Calculated properties

Task: estimate the r2SCAN meta-GGA result for a single interstitial Rh atom in a-TeO2 (charge 0, mean over cells) (remark: a learned potential made the glass).
Answer: Bader atomic charge of Rh at the TS of the hop 0.35 e, saddle-point net spin moment for migration 1 Bohr magnetons, NN distance of Rh (migration transition state, TS) 2.21 angstrom and saddle-point strain energy of the amorphous network during migration 1.23 eV

Q: What does PBEsol on HSE06 geometries give for a hydrogen interstitial adjacent to lanthanum on the zirconium site in ordered Hf0.5Zr0.5O2 (Pc) (polar orthorhombic phase, Hf and Zr in alternate (001) planes, charge +1, spin 1/2, about C1 symmetry, nucleus: La with 8 O at 2.30 to 2.91 Å and 1 H at 2.92 Å, part of the defect, 2.31 Å from the atom with the most spin) (remark: a lower, rearranged state exists; the isotropic part lacks core polarization)?
A: The A_iso(¹³⁹La) is 82.3 MHz and the axial component T of the ¹³⁹La A-tensor (A∥ = a_iso + 2T) is 53.8 MHz.

Task: estimate the rev-vdW-DF2 result for the band of the C-O stretch of O bonded to C and Ru (the lower in wavenumber of 2 such; one mode per cell) at the reacting site after the step W(CO)6 → W(CO)5* + CO* on bare Ru(0001) surface (1.0 nm² cell) (remark: the product may have lower forms).
Answer: bond length averaged over the stretching bonds 1.237 angstrom

Task: estimate the PBE0-D3(BJ)//ωB97X-D3(BJ) result for gaseous AuO (name: gold monoxide).
Answer: adiabatic electron affinity EA_ad 2.12 eV

Q: What does r2SCAN+rVV10 give for the reaction Ga-O + NH3 → Ga-NH2 + H-O of one molecule with one Ga-O bond in Ga2O3 glass (at one 1.78 Å bond picked for a low transition state, with the attacked Ga bonded to 4 O, and the leaving O to 2 Ga at an angle of 140° to the bond, with the molecule beside it, before it reacts) (remark: a learned potential made the glass; other bonds change too)?
A: The Ga–O distance for the scissile bond (attacked to departing atom) is 1.90 angstrom, the distance between the attacked Ga and the N of the molecule is 1.93 angstrom, the separation between the incoming molecule's N and the transferred H is 1.02 angstrom and the O···H distance (leaving atom to transferred atom) is 3.40 angstrom.

Task: estimate the RPBE//r2SCAN+rVV10 result for the reaction Sc(hfac)3* + 3 H* (on O) → Sc vacancy holding 3 H + Sc(hfac)3(g) at a top Sc atom (originally bonded to 5 O) on bare bixbyite Sc2O3(111) (1.67 nm² cell) (remark: not checked against measurements; a state may be metastable; crowded by its periodic images; the last uptake includes an O atom's return to its site).
Answer: E_des of the etch product 0.22 eV

Task: estimate the r2SCAN meta-GGA result for an O atom (bonded to 2 Ga and 1 Zn; 3.96 Å from the defect) at an O vacancy holding one H (charge -1; as H on metal; the missing O was bonded to 2 Ga and 1 Zn; nearest metals Ga at 1.5 Å, Ga at 1.7 Å, Zn at 2.1 Å, Zn at 3.2 Å and Zn at 3.4 Å) in a-InGaZnO (In:Ga:Zn = 1:1:2) (remark: not checked against measurements; a learned potential made the glass; metals trap two of the electrons, and in HSE06 such forms are almost never as stable as charge +1; without the cell's charged background, about 0.2 eV higher per unit of positive charge; with the core hole its sign may differ).
Answer: O 1s binding energy shift without final-state effects, relative to the O average in the defect-free film 0.20 eV and O 1s binding energy shift without final-state effects, relative to the same atom in the absence of the defect -0.07 eV

Task: estimate the RPBE result for diffusion of tantalum-site copper via tantalum vacancies in rock salt TaC (path: the lowest for long-range travel) (remark: not checked against measurements).
Answer: migration barrier E_m 3.89 eV

Task: estimate the ωB97M-V//r2SCAN+rVV10 result for CO adsorbed on H-terminated 4H-SiC(000-1), with one H on each top C atom (coverage 1.02 per nm², intact) (remark: not checked against measurements).
Answer: electronic adsorption energy ΔE_ads, exothermic negative -0.11 eV

Task: estimate the r2SCAN+rVV10 result for one Cd atom on an ideal, vacancy-free GaSe ML membrane (freestanding) (where it lands).
Answer: QTAIM charge of Cd 0.05 e, Hirshfeld magnetic moment of Cd 0.00 Bohr magnetons, N↑ − N↓ 0.0 Bohr magnetons and shortest Cd-Se distance 3.69 angstrom

Task: estimate the r2SCAN meta-GGA result for an N dangling bond (backed by three Ga) with added F near the interface of HfO2 on GaN(0001) (1.2 Å into the GaN from interface 2, the N face, (000-1), of GaN against HfO2) (remark: one site in one model; shallow levels aren't counted; a lower structure may be missing; the passivant doesn't stay bonded at the defect; the defect moves or rebonds away from this site; its depth differs with its charge).
Answer: preferred charge state in the p-type limit (Fermi level at the GaN VBM) -1 e and lowest-energy charge state with the Fermi level at the GaN CBM -2 e

Task: estimate the r2SCAN+rVV10 result for Ti(NMe2)4 adsorbed on hydroxylated rutile SnO2(110), with 4.7 terminal OH and 4.7 bridging OH per nm² (coverage 0.78 per nm², intact) (remark: the gap nearly closes, so it's sensitive to the cell and method; at best metastable, as a reacted form is lower in r2SCAN+rVV10).
Answer: shortest O-H···N hydrogen bond length, from surface H to acceptor N 1.93 angstrom, largest Δr(Ti–N) upon adsorption 0.028 angstrom and largest Δr(C–N) upon adsorption 0.015 angstrom